At the a collision-limit estimate on ωB97M-V//PBE0-D3(BJ) level, the gas-phase reaction La(hfac)3 → La(hfac)2 + hfac (hfac: hexafluoroacetylacetonato) (remark: not checked against measurements) shows a common logarithm of an upper bound on the high-pressure-limit rate constant in s⁻¹ at 200 °C of -30.0, a common logarithm of an upper bound on the high-pressure-limit rate constant in s⁻¹ at 300 °C of -21.0 and a common logarithm of an upper bound on the high-pressure-limit rate constant in s⁻¹ at 400 °C of -14.7.

At the a collision-limit estimate on r²SCAN-D4//PBE0-D3(BJ) level, the gas-phase reaction BH2Br → BH2 + Br (remark: not checked against measurements) shows a common logarithm of an upper bound on the high-pressure-limit rate constant in s⁻¹ at 200 °C of -31.8, a common logarithm of an upper bound on the high-pressure-limit rate constant in s⁻¹ at 300 °C of -23.4 and a common logarithm of an upper bound on the high-pressure-limit rate constant in s⁻¹ at 400 °C of -17.4.

At the a collision-limit estimate on PBE0-D3(BJ) level, the gas-phase reaction Hf(NCO)(OMe)3 → Hf(OMe)3 + NCO (remark: not checked against measurements) shows a common logarithm of an upper bound on the high-pressure-limit rate constant in s⁻¹ at 200 °C of -36.6, a common logarithm of an upper bound on the high-pressure-limit rate constant in s⁻¹ at 300 °C of -26.6 and a common logarithm of an upper bound on the high-pressure-limit rate constant in s⁻¹ at 400 °C of -19.5.

At the a collision-limit estimate on ωB97M-V//PBE0-D3(BJ) level, the gas-phase reaction ReCp(CO)2(PMe3) → ReCp(CO)(PMe3) + CO (remark: not checked against measurements; a ground state's spin is unsure) shows a common logarithm of an upper bound on the high-pressure-limit rate constant in s⁻¹ at 200 °C of -14.2, a common logarithm of an upper bound on the high-pressure-limit rate constant in s⁻¹ at 300 °C of -8.5 and a common logarithm of an upper bound on the high-pressure-limit rate constant in s⁻¹ at 400 °C of -4.5.

At the a collision-limit estimate on r²SCAN-D4//PBE0-D3(BJ) level, the gas-phase reaction [AlCl2(OiPr)]2 → 2 AlCl2(OiPr) (remark: not checked against measurements) shows a common logarithm of an upper bound on the high-pressure-limit rate constant in s⁻¹ at 200 °C of -12.9, a common logarithm of an upper bound on the high-pressure-limit rate constant in s⁻¹ at 300 °C of -7.0 and a common logarithm of an upper bound on the high-pressure-limit rate constant in s⁻¹ at 400 °C of -2.9.

At the a collision-limit estimate on CCSD(T)//PBE0-D3(BJ) level, the gas-phase reaction MgCp(NMe2) → MgCp + NMe2 (remark: not checked against measurements) shows a common logarithm of an upper bound on the high-pressure-limit rate constant in s⁻¹ at 200 °C of -12.5, a common logarithm of an upper bound on the high-pressure-limit rate constant in s⁻¹ at 300 °C of -7.0 and a common logarithm of an upper bound on the high-pressure-limit rate constant in s⁻¹ at 400 °C of -3.1.

At the a collision-limit estimate on ωB97M(2)//PBE0-D3(BJ) level, the gas-phase reaction Ru(EtCp)Me(CO)2 → Ru(EtCp)Me(CO) + CO (remark: not checked against measurements) shows a common logarithm of an upper bound on the high-pressure-limit rate constant in s⁻¹ at 200 °C of -4.6, a common logarithm of an upper bound on the high-pressure-limit rate constant in s⁻¹ at 300 °C of -0.6 and a common logarithm of an upper bound on the high-pressure-limit rate constant in s⁻¹ at 400 °C of 2.2.

At the a collision-limit estimate on ωB97M-V//PBE0-D3(BJ) level, the gas-phase reaction GeCl2(NMe3) → GeCl2 + NMe3 (remark: not checked against measurements) shows a common logarithm of an upper bound on the high-pressure-limit rate constant in s⁻¹ at 200 °C of 6.3, a common logarithm of an upper bound on the high-pressure-limit rate constant in s⁻¹ at 300 °C of 8.4 and a common logarithm of an upper bound on the high-pressure-limit rate constant in s⁻¹ at 400 °C of 9.8.

At the a collision-limit estimate on ωB97M(2)//PBE0-D3(BJ) level, the gas-phase reaction Ga(SiMe3)Cl2 → GaCl2 + SiMe3 (remark: not checked against measurements) shows a common logarithm of an upper bound on the high-pressure-limit rate constant in s⁻¹ at 200 °C of -15.9, a common logarithm of an upper bound on the high-pressure-limit rate constant in s⁻¹ at 300 °C of -9.9 and a common logarithm of an upper bound on the high-pressure-limit rate constant in s⁻¹ at 400 °C of -5.7.

At the a collision-limit estimate on ωB97M(2)//PBE0-D3(BJ) level, the gas-phase reaction SbCl2(NHMe) → SbCl2 + NHMe (remark: not checked against measurements) shows a common logarithm of an upper bound on the high-pressure-limit rate constant in s⁻¹ at 200 °C of -10.6, a common logarithm of an upper bound on the high-pressure-limit rate constant in s⁻¹ at 300 °C of -5.5 and a common logarithm of an upper bound on the high-pressure-limit rate constant in s⁻¹ at 400 °C of -1.9.

At the a collision-limit estimate on ωB97M(2)//PBE0-D3(BJ) level, the gas-phase reaction LaCl3(NCMe) → LaCl3 + MeCN (NCMe: acetonitrile) (remark: not checked against measurements) shows a common logarithm of an upper bound on the high-pressure-limit rate constant in s⁻¹ at 200 °C of 4.6, a common logarithm of an upper bound on the high-pressure-limit rate constant in s⁻¹ at 300 °C of 6.7 and a common logarithm of an upper bound on the high-pressure-limit rate constant in s⁻¹ at 400 °C of 8.2.

At the a collision-limit estimate on ωB97M-V//PBE0-D3(BJ) level, the gas-phase reaction [Ga(vinyl)3]2 → 2 Ga(vinyl)3 (remark: not checked against measurements; the dimer is a loose pair) shows a common logarithm of an upper bound on the high-pressure-limit rate constant in s⁻¹ at 200 °C of 12.1.

According to a collision-limit estimate on PBE0-D3(BJ), the gas-phase reaction GeH(NMe2)3 → Ge(NMe2)3 + H (remark: not checked against measurements) has a common logarithm of an upper bound on the high-pressure-limit rate constant in s⁻¹ at 200 °C of -18.4, a common logarithm of an upper bound on the high-pressure-limit rate constant in s⁻¹ at 300 °C of -12.2 and a common logarithm of an upper bound on the high-pressure-limit rate constant in s⁻¹ at 400 °C of -7.9.

According to a collision-limit estimate on PBE0-D3(BJ), the gas-phase reaction ZrCl3(OEt) → ZrCl2(OEt) + Cl (remark: not checked against measurements) has a common logarithm of an upper bound on the high-pressure-limit rate constant in s⁻¹ at 200 °C of -35.7, a common logarithm of an upper bound on the high-pressure-limit rate constant in s⁻¹ at 300 °C of -26.4 and a common logarithm of an upper bound on the high-pressure-limit rate constant in s⁻¹ at 400 °C of -19.8.

At the a collision-limit estimate on ωB97M(2)//PBE0-D3(BJ) level, the gas-phase reaction ScCl2(SH) → ScCl2 + SH (remark: not checked against measurements) shows a common logarithm of an upper bound on the high-pressure-limit rate constant in s⁻¹ at 200 °C of -24.7, a common logarithm of an upper bound on the high-pressure-limit rate constant in s⁻¹ at 300 °C of -17.4 and a common logarithm of an upper bound on the high-pressure-limit rate constant in s⁻¹ at 400 °C of -12.3.

According to a collision-limit estimate on CCSD(T)//PBE0-D3(BJ), the gas-phase reaction SiCl2(NH3) → SiCl2 + NH3 (remark: not checked against measurements) has a common logarithm of an upper bound on the high-pressure-limit rate constant in s⁻¹ at 200 °C of 8.1, a common logarithm of an upper bound on the high-pressure-limit rate constant in s⁻¹ at 300 °C of 9.6 and a common logarithm of an upper bound on the high-pressure-limit rate constant in s⁻¹ at 400 °C of 10.7.

According to a collision-limit estimate on ωB97M-V//PBE0-D3(BJ), the gas-phase reaction Co(acac)(C4H6) → Co(acac) + butadiene (C4H6: butadiene, acac: acetylacetonato) (remark: not checked against measurements; unsure, as CCSD(T) disagrees; spin-contaminated; a ground state's spin is unsure) has a common logarithm of an upper bound on the high-pressure-limit rate constant in s⁻¹ at 200 °C of -1.1, a common logarithm of an upper bound on the high-pressure-limit rate constant in s⁻¹ at 300 °C of 2.5 and a common logarithm of an upper bound on the high-pressure-limit rate constant in s⁻¹ at 400 °C of 5.0.

At the a collision-limit estimate on ωB97M(2)//PBE0-D3(BJ) level, the gas-phase reaction CrCp2 → CrCp + Cp (remark: not checked against measurements; far from the other functionals; a ground state's spin is unsure) shows a common logarithm of an upper bound on the high-pressure-limit rate constant in s⁻¹ at 200 °C of -29.6, a common logarithm of an upper bound on the high-pressure-limit rate constant in s⁻¹ at 300 °C of -20.8 and a common logarithm of an upper bound on the high-pressure-limit rate constant in s⁻¹ at 400 °C of -14.7.

At the a collision-limit estimate on r²SCAN-D4//PBE0-D3(BJ) level, the gas-phase reaction InBr3(NCMe) → InBr3 + MeCN (NCMe: acetonitrile) (remark: not checked against measurements) shows a common logarithm of an upper bound on the high-pressure-limit rate constant in s⁻¹ at 200 °C of 8.2, a common logarithm of an upper bound on the high-pressure-limit rate constant in s⁻¹ at 300 °C of 9.7 and a common logarithm of an upper bound on the high-pressure-limit rate constant in s⁻¹ at 400 °C of 10.8.

According to a collision-limit estimate on CCSD(T)//PBE0-D3(BJ), the gas-phase reaction GeH2 → GeH + H (remark: not checked against measurements) has a common logarithm of an upper bound on the high-pressure-limit rate constant in s⁻¹ at 200 °C of -15.9, a common logarithm of an upper bound on the high-pressure-limit rate constant in s⁻¹ at 300 °C of -10.3 and a common logarithm of an upper bound on the high-pressure-limit rate constant in s⁻¹ at 400 °C of -6.4.

According to a collision-limit estimate on CCSD(T)//PBE0-D3(BJ), the gas-phase reaction Si(vinyl)F3 → SiF3 + vinyl (remark: not checked against measurements) has a common logarithm of an upper bound on the high-pressure-limit rate constant in s⁻¹ at 200 °C of -30.7, a common logarithm of an upper bound on the high-pressure-limit rate constant in s⁻¹ at 300 °C of -22.1 and a common logarithm of an upper bound on the high-pressure-limit rate constant in s⁻¹ at 400 °C of -16.0.

At the a collision-limit estimate on PBE0-D3(BJ) level, the gas-phase reaction [V(SH)4]2 → 2 V(SH)4 (remark: not checked against measurements; a ground state's spin is unsure) shows a common logarithm of an upper bound on the high-pressure-limit rate constant in s⁻¹ at 200 °C of 9.8, a common logarithm of an upper bound on the high-pressure-limit rate constant in s⁻¹ at 300 °C of 11.6 and a common logarithm of an upper bound on the high-pressure-limit rate constant in s⁻¹ at 400 °C of 12.9.

At the a collision-limit estimate on ωB97M-V//PBE0-D3(BJ) level, the gas-phase reaction PMe2(SMe) → PMe2 + SMe (remark: not checked against measurements) shows a common logarithm of an upper bound on the high-pressure-limit rate constant in s⁻¹ at 200 °C of -12.5, a common logarithm of an upper bound on the high-pressure-limit rate constant in s⁻¹ at 300 °C of -7.1 and a common logarithm of an upper bound on the high-pressure-limit rate constant in s⁻¹ at 400 °C of -3.3.

According to a collision-limit estimate on PBE0-D3(BJ), the gas-phase reaction AlH2(vinyl) → AlH2 + vinyl (remark: not checked against measurements) has a common logarithm of an upper bound on the high-pressure-limit rate constant in s⁻¹ at 200 °C of -22.0, a common logarithm of an upper bound on the high-pressure-limit rate constant in s⁻¹ at 300 °C of -15.0 and a common logarithm of an upper bound on the high-pressure-limit rate constant in s⁻¹ at 400 °C of -10.1.